With LDA, we obtain for O substituting for N in V3Ga2N [P4132] (1 in 4) a near-Fermi-level density of states (DOS, window half-width ≈ 0.4 eV) of 0.715 states/eV per atom. With GGA-PBEsol, we obtain for the Si_N defect (6-fold site) in N2 W1 Zn1 [P63mc] (25% Si) a near-Fermi-level density of states (DOS, window half-width ≈ 0.4 eV) of 0.339 states/eV per atom. Calculations on the neutral V_Si defect (site 1 of 5) in C1 Ge10 Si5 [P1] (32-atom cell) with r²SCAN yield a near-Fermi-level density of states (DOS, window half-width ≈ 0.4 eV) of 0.099 states/eV per atom. With HISS, we obtain for Ta2Ir5RuSi4 [I4/mmm] (remark: doubtful: the average over energy may be far from the value at the Fermi level itself, and can even change the other way) a near-Fermi-level density of states (DOS, window half-width ≈ 0.4 eV) of 0.205 states/eV per atom.